First-principles data

crystal & system & functional & remark & result \\
\hline
isolated system of one neutral sulfur atom and one neutral gallium atom & lowest state found, referenced to the free atoms & scalar-relativistic ωB97M-V & not checked against measurements & interaction potential at an internuclear distance of 0.2 Å 9370.2 eV; interaction potential at an internuclear distance of 0.25 Å 5838.9 eV; interaction potential at an internuclear distance of 0.3 Å 3775.0 eV; interaction potential at an internuclear distance of 0.35 Å 2540.5 eV; interaction potential at an internuclear distance of 0.4 Å 1783.0 eV; interaction potential at an internuclear distance of 0.45 Å 1300.0 eV \\
isolated system of one neutral lithium atom and one neutral nitrogen atom & lowest state found, referenced to the free atoms & scalar-relativistic PBE0 & not checked against measurements & interaction potential at an internuclear distance of 0.25 Å 367.9 eV; interaction potential at an internuclear distance of 0.3 Å 242.9 eV; interaction potential at an internuclear distance of 0.35 Å 165.1 eV; interaction potential at an internuclear distance of 0.4 Å 115.2 eV; interaction potential at an internuclear distance of 0.45 Å 82.48 eV; interaction potential at an internuclear distance of 0.5 Å 60.63 eV \\
isolated system of one neutral rubidium atom and one neutral tantalum atom & lowest state found, referenced to the free atoms & scalar-relativistic Hartree-Fock & not checked against measurements & interaction potential at an internuclear distance of 0.8 Å 567.9 eV; interaction potential at an internuclear distance of 0.9 Å 357.0 eV; interaction potential at an internuclear distance of 1 Å 230.9 eV \\
an isolated pair of neutral Sn and Bi atoms & lowest electronic state found, relative to the separate atoms & scalar-relativistic LDA & not checked against measurements & interaction potential at an internuclear distance of 0.4 Å 8946.0 eV; interaction potential at an internuclear distance of 0.45 Å 6285.4 eV; interaction potential at an internuclear distance of 0.5 Å 4573.5 eV; interaction potential at an internuclear distance of 0.6 Å 2580.4 eV; interaction potential at an internuclear distance of 0.7 Å 1501.4 eV; interaction potential at an internuclear distance of 0.8 Å 908.0 eV \\
isolated system of one neutral helium atom and one neutral tellurium atom & lowest state found, referenced to the free atoms & scalar-relativistic LDA & not checked against measurements & interaction potential at an internuclear distance of 2.4 Å 0.178 eV; interaction potential at an internuclear distance of 2.6 Å 0.064 eV; interaction potential at an internuclear distance of 2.8 Å 0.012 eV; interaction potential at an internuclear distance of 3 Å -0.010 eV \\
isolated system of one neutral sodium atom and one neutral iridium atom & lowest state found, referenced to the free atoms & scalar-relativistic CCSD(T) & not checked against measurements; lacks spin-orbit coupling, which matters here & interaction potential at an internuclear distance of 1.5 Å 10.06 eV; interaction potential at an internuclear distance of 1.6 Å 6.603 eV; interaction potential at an internuclear distance of 1.8 Å 2.078 eV; interaction potential at an internuclear distance of 2 Å -0.107 eV; interaction potential at an internuclear distance of 2.2 Å -1.219 eV \\
isolated system of one neutral manganese atom and one neutral tungsten atom & lowest state found, referenced to the free atoms & scalar-relativistic CCSD(T) & not checked against measurements; lacks spin-orbit coupling, which matters here; less sure, as one determinant describes the pair poorly & interaction potential at an internuclear distance of 1.5 Å 5.549 eV \\
isolated system of one neutral lithium atom and one neutral carbon atom & lowest state found, referenced to the free atoms & scalar-relativistic ωB97M-V & not checked against measurements & interaction potential at an internuclear distance of 1.2 Å 2.464 eV; interaction potential at an internuclear distance of 1.3 Å 0.484 eV; interaction potential at an internuclear distance of 1.4 Å -0.841 eV; interaction potential at an internuclear distance of 1.5 Å -1.698 eV \\
isolated system of one neutral sodium atom and one neutral vanadium atom & lowest state found, referenced to the free atoms & scalar-relativistic CCSD(T) & not checked against measurements; less sure, as one determinant describes the pair poorly & interaction potential at an internuclear distance of 1.8 Å 2.337 eV; interaction potential at an internuclear distance of 2 Å 0.939 eV; interaction potential at an internuclear distance of 2.2 Å 0.114 eV; interaction potential at an internuclear distance of 2.4 Å -0.335 eV; interaction potential at an internuclear distance of 2.6 Å -0.551 eV \\
isolated system of one neutral niobium atom and one neutral palladium atom & lowest state found, referenced to the free atoms & scalar-relativistic ωB97M-V & not checked against measurements & interaction potential at an internuclear distance of 2.2 Å -1.661 eV \\
an isolated pair of neutral Mg and Zr atoms & lowest electronic state found, relative to the separate atoms & scalar-relativistic PBE0 & not checked against measurements & interaction potential at an internuclear distance of 1.8 Å 5.555 eV; interaction potential at an internuclear distance of 2 Å 2.625 eV; interaction potential at an internuclear distance of 2.2 Å 1.026 eV; interaction potential at an internuclear distance of 2.4 Å 0.133 eV; interaction potential at an internuclear distance of 2.6 Å -0.346 eV \\
isolated system of one neutral potassium atom and one neutral iridium atom & lowest state found, referenced to the free atoms & scalar-relativistic CCSD(T) & not checked against measurements; lacks spin-orbit coupling, which matters here & interaction potential at an internuclear distance of 1 Å 140.1 eV; interaction potential at an internuclear distance of 1.1 Å 87.83 eV; interaction potential at an internuclear distance of 1.2 Å 55.49 eV; interaction potential at an internuclear distance of 1.3 Å 34.84 eV; interaction potential at an internuclear distance of 1.4 Å 21.52 eV; interaction potential at an internuclear distance of 1.5 Å 12.97 eV \\
isolated system of one neutral iron atom and one neutral tin atom & lowest state found, referenced to the free atoms & scalar-relativistic ωB97M-V & not checked against measurements & interaction potential at an internuclear distance of 2.2 Å -0.802 eV \\
isolated system of one neutral potassium atom and one neutral tin atom & lowest state found, referenced to the free atoms & scalar-relativistic MP2 & not checked against measurements & interaction potential at an internuclear distance of 1.3 Å 52.38 eV; interaction potential at an internuclear distance of 1.4 Å 36.42 eV; interaction potential at an internuclear distance of 1.5 Å 25.42 eV; interaction potential at an internuclear distance of 1.6 Å 17.85 eV; interaction potential at an internuclear distance of 1.8 Å 9.004 eV; interaction potential at an internuclear distance of 2 Å 4.627 eV \\
isolated system of one neutral hydrogen atom and one neutral oxygen atom & lowest state found, referenced to the free atoms & scalar-relativistic ωB97M-V & not checked against measurements & interaction potential at an internuclear distance of 0.05 Å 1737.9 eV; interaction potential at an internuclear distance of 0.07 Å 1125.7 eV; interaction potential at an internuclear distance of 0.1 Å 690.7 eV; interaction potential at an internuclear distance of 0.125 Å 499.0 eV; interaction potential at an internuclear distance of 0.15 Å 376.2 eV; interaction potential at an internuclear distance of 0.2 Å 229.7 eV \\
isolated system of one neutral krypton atom and one neutral barium atom & lowest state found, referenced to the free atoms & scalar-relativistic Hartree-Fock & not checked against measurements & interaction potential at an internuclear distance of 1.4 Å 71.58 eV; interaction potential at an internuclear distance of 1.5 Å 52.70 eV; interaction potential at an internuclear distance of 1.6 Å 38.79 eV; interaction potential at an internuclear distance of 1.8 Å 21.07 eV; interaction potential at an internuclear distance of 2 Å 11.58 eV; interaction potential at an internuclear distance of 2.2 Å 6.377 eV \\
isolated system of one neutral potassium atom and one neutral selenium atom & lowest state found, referenced to the free atoms & scalar-relativistic CCSD(T) & not checked against measurements & interaction potential at an internuclear distance of 1.5 Å 16.71 eV; interaction potential at an internuclear distance of 1.6 Å 11.70 eV; interaction potential at an internuclear distance of 1.8 Å 5.066 eV; interaction potential at an internuclear distance of 2 Å 1.401 eV; interaction potential at an internuclear distance of 2.2 Å -0.565 eV; interaction potential at an internuclear distance of 2.4 Å -1.548 eV \\
an isolated pair of neutral Cr and Ir atoms & lowest electronic state found, relative to the separate atoms & scalar-relativistic MP2 & not checked against measurements & interaction potential at an internuclear distance of 0.4 Å 4616.1 eV; interaction potential at an internuclear distance of 0.45 Å 3225.6 eV; interaction potential at an internuclear distance of 0.5 Å 2319.1 eV; interaction potential at an internuclear distance of 0.6 Å 1263.4 eV; interaction potential at an internuclear distance of 0.7 Å 697.5 eV; interaction potential at an internuclear distance of 0.8 Å 391.8 eV \\
isolated system of one neutral lithium atom and one neutral chromium atom & lowest state found, referenced to the free atoms & scalar-relativistic LDA & not checked against measurements & interaction potential at an internuclear distance of 2.2 Å -1.022 eV \\
isolated system of one neutral hydrogen atom and one neutral niobium atom & lowest state found, referenced to the free atoms & scalar-relativistic r²SCAN & not checked against measurements & interaction potential at an internuclear distance of 1.2 Å 1.148 eV; interaction potential at an internuclear distance of 1.3 Å -0.479 eV; interaction potential at an internuclear distance of 1.4 Å -1.524 eV \\
isolated system of one neutral iron atom and one neutral tantalum atom & lowest state found, referenced to the free atoms & scalar-relativistic r²SCAN & not checked against measurements & interaction potential at an internuclear distance of 0.3 Å 10391.9 eV; interaction potential at an internuclear distance of 0.35 Å 6887.1 eV; interaction potential at an internuclear distance of 0.4 Å 4650.9 eV; interaction potential at an internuclear distance of 0.45 Å 3226.8 eV; interaction potential at an internuclear distance of 0.5 Å 2302.3 eV; interaction potential at an internuclear distance of 0.6 Å 1235.4 eV \\
isolated system of one neutral carbon atom and one neutral germanium atom & lowest state found, referenced to the free atoms & scalar-relativistic CCSD(T) & not checked against measurements & interaction potential at an internuclear distance of 0.125 Å 9194.2 eV; interaction potential at an internuclear distance of 0.15 Å 6629.3 eV; interaction potential at an internuclear distance of 0.2 Å 3759.5 eV; interaction potential at an internuclear distance of 0.25 Å 2345.2 eV; interaction potential at an internuclear distance of 0.3 Å 1579.9 eV; interaction potential at an internuclear distance of 0.35 Å 1115.8 eV \\
an isolated pair of neutral He and Mg atoms & lowest electronic state found, relative to the separate atoms & scalar-relativistic LDA & not checked against measurements & interaction potential at an internuclear distance of 0.25 Å 394.8 eV; interaction potential at an internuclear distance of 0.3 Å 272.3 eV; interaction potential at an internuclear distance of 0.35 Å 199.1 eV; interaction potential at an internuclear distance of 0.4 Å 152.6 eV; interaction potential at an internuclear distance of 0.45 Å 120.7 eV; interaction potential at an internuclear distance of 0.5 Å 96.79 eV \\
isolated system of one neutral arsenic atom and one neutral barium atom & lowest state found, referenced to the free atoms & scalar-relativistic LDA & not checked against measurements & interaction potential at an internuclear distance of 0.7 Å 877.9 eV; interaction potential at an internuclear distance of 0.8 Å 529.7 eV; interaction potential at an internuclear distance of 0.9 Å 329.9 eV; interaction potential at an internuclear distance of 1 Å 214.4 eV; interaction potential at an internuclear distance of 1.1 Å 143.6 eV; interaction potential at an internuclear distance of 1.2 Å 97.29 eV \\